Calculated properties

K₃MnO₃ [P2₁/c] was studied in r²SCAN, where its maximum atomic magnetic moment μ_max equals 2.97 μ_B, its magnetization equals 0.00 T and its energy gain of the FM state over the most stable alternative spin configuration equals -43 meV per magnetic atom.

CoGa2O4 [Fd-3m] was studied in r²SCAN, where its maximum atomic magnetic moment μ_max equals 2.45 μ_B, its magnetization equals 0.00 T and its energy gain of the FM state over the most stable alternative spin configuration equals -14 meV per magnetic atom.